- capacitor at V = 0 (film: wurtzite Al<sub>0.67</sub>Sc<sub>0.33</sub>N (0001), both electrodes: TiN (111) with Ti termination), 8 cation planes thick, ordered alloy with zigzag chains of the rarer cation, rock-salt TiN strained to fit the film, single domain, with Si in place of all the outermost cations at its top interface, polarized toward the top interface, at the interface that the polarization points away from: r2SCAN+rVV10 (remark: not checked against measurements; the electrode is strained by up to 5.6%) areal density of N(film)–Ti(electrode) contacts 25.3 per nm², minimum N(film)–Ti(electrode) interatomic distance d<sub>min</sub> 2.21 angstrom, mean interfacial bond length between film N and electrode Ti 2.30 angstrom, areal density of Al(film)–Ti(electrode) contacts 14.5 per nm², minimum Al(film)–Ti(electrode) interatomic distance d<sub>min</sub> 2.64 angstrom, mean interfacial bond length between film Al and electrode Ti 2.88 angstrom